Calculated properties

[r²SCAN] BCFeLu (P4mm) (remark: doubtful: it includes the strain energy of another functional's geometry): formation energy = -0.21 eV/atom